First-principles data

rev-vdW-DF2 with HSE06 band edges predicts that W replacing Al in Al7BN8 [Cm, No. 8] (ordered alloy, 4-fold N-coordinated 4b site, mean host bond length 1.90 Å, pure-element chemical potentials) (remark: not checked against measurements) has a defect formation enthalpy with the Fermi energy at midgap of 4.88 eV and a favored charge state for the Fermi level at the gap center of 2 e.